DFT results

Crystal & Symmetry & Functional & Capacity for Na of the first step of oxidation [mAh/g] & Capacity for Na of the first step of reduction [mAh/g] \\
\hline
tetragonal Na$_4$SnO$_4$ & I$\bar{4}$, no. 82 & r²SCAN+rVV10 & 98 & 195 \\